At the DFT-PBE level, Ga$_5$Al$_3$N$_3$Sb$_4$As (space group P3m1, trigonal) (remark: doubtful: it includes the strain energy of another functional's geometry) shows an E$_{mix}$ (ref. Ga$_5$Al$_3$N$_3$As$_5$ and Ga$_5$Al$_3$N$_3$Sb$_5$, both P3m1) of 12.43 meV per atom.

According to DFT-PBEsol, a neutral C-on-N antisite (site 3 of 3) in Hf8C3N5 (space group P-1) (32-atom cell, from the pure elements) has a formation enthalpy of 2.16 eV.

At the PET-OMat-S (machine-learned potential) level, a (10$\bar{1}$0)-oriented surface of NiCdSn$_2$ (space group P$\bar{3}$m1, trigonal) (film 14.6 angstroms in thickness) shows a γ$_{surf}$ of 0.63 J/m^2.

According to DFT (LDA), a (010)-oriented surface of Co$_9$Cu (space group Amm2, orthorhombic) (film 12.5 angstroms in thickness) has a net spin moment of 1.49 μB per atom.

According to PBEsol+D3(BJ), the (11-20) surface of Hg5Se2Te3 (space group R3m) (9.2 Å film) has an ionization energy of 5.16 eV.

According to DFT-r2SCAN, a (0001)-oriented surface of epsilon-Lu$_2$S$_3$ (film 9.0 angstroms in thickness) has a γ$_{surf}$ of 0.31 J/m^2.

At the PBE+D3(BJ) level, a (100)-oriented surface of Ga$_3$AsSb$_2$ (space group I$\bar{4}$m2, tetragonal) (film 4.2 angstroms in thickness) (remark: doubtful: it includes the strain energy of another functional's geometry) shows a γ$_{surf}$ of 0.60 J/m^2.

At the AM05 level, an aluminum atom occupying a silicon lattice site (AlSi) in β-Y$_2$Si$_2$O$_7$ (Al doping level: 16.7%) shows a total spin moment per cell of 0.994 Bohr magnetons and a largest atomic spin magnetic moment of 0.310 Bohr magnetons.

At the PBE+D3(BJ) level, a (110)-oriented surface of ordered NaBr$_{0.5}$Cl$_{0.5}$ (space group P4/mmm, tetragonal) (film 14.4 angstroms in thickness) shows an EA of 1.87 eV.

According to DFT-PBE, a (100)-oriented surface of ordered YSc$_{0.5}$In$_{0.5}$N$_2$ (space group I4/mmm, tetragonal) (film 11.9 angstroms in thickness) has an avg. NN distance r$_{NN}$ of 2.286 Å, a film thickness (nucleus to nucleus) of 9.586 Å and a shortest interatomic distance of 2.167 Å.

According to r²SCAN+rVV10, a sheet of SiSSe (space group P3m1) (1 layer) has a conduction-band effective mass of 0.25 m0.

At the HSEsol level, In2GaB3N3P3 (space group P31m) (remark: doubtful: it includes the strain energy of another functional's geometry) shows an E$_{mix}$ (ref. InBNP and GaBNP, both P3m1) of -4.200 meV per atom.

At the DFT-r2SCAN level, a silicon atom occupying an aluminum lattice site (SiAl) (site 3 of 3) in ordered MgGa$_{0.5}$Al$_{1.5}$O$_4$ (space group P1, triclinic) (1/6 substitution) shows a theoretical largest gap near E$_F$ of 3.812 eV and a theoretical energy of the lowest unoccupied state relative to the highest occupied state of 0.000 eV.

At the DFT-r2SCAN level, Hf$_2$N$_2$O (space group C2/m, monoclinic) shows a heat of formation of -2.40 eV per atom.

At the DFT-PBEsol level, a (001)-oriented surface of MnP-type NiSi (film 8.3 angstroms in thickness) shows an electron work function of 4.47 eV. When NiSi (Pnma) is measured, the work function is 4.82 eV.

According to DFT-PBEsol, AlGa$_5$As$_6$ (space group P31m, trigonal) has a cell volume per atom of 23.0 Å3/atom.

At the PW91 level, an antimony atom occupying a silicon lattice site (SbSi) (3-fold site) in Si$_2$CGe (space group P3m1, trigonal) (1/18 substitution) (remark: doubtful: it includes the strain energy of another functional's geometry) shows an energy of substitution of 0.72 eV.

According to DFT-PBEsol, a (010)-oriented surface of LuYNi$_2$In (space group Amm2, orthorhombic) (film 7.7 angstroms in thickness) has a density of states within about 0.2 eV of the Fermi energy of 0.784 states/eV per atom.

According to DFT-r2SCAN, a sheet of PbSnO2 (space group P21/m) (2 layers) has an EA of 2.73 eV.

At the r²SCAN+rVV10 level, B1 BaS shows a theoretical largest gap near E$_F$ of 2.503 eV and a theoretical energy of the lowest unoccupied state relative to the highest occupied state of 2.503 eV. When it is measured, the band gap is 3.78 eV (rock salt, indirect).

According to DFT-PBE, the (10-10) surface of CoCu (space group P-3m1) (4.4 Å film) has a net spin moment of 0.88 μB per atom.

At the PBE+D3 level, a (11$\bar{2}$0)-oriented surface of Al$_2$NP (space group R3m, rhombohedral) (film 8.6 angstroms in thickness) shows a theoretical lowest direct bandgap of 0.982 eV.

According to SCAN, P substituting for S in a sheet of Ge2SSe (under -1.2% of biaxial strain in its plane, 25% P) has an electron work function of 5.04 eV.

According to revPBE+D3(BJ), the (11-20) surface of GaAlP2 (space group P3m1) (7.8 Å film) has an EA of 3.80 eV.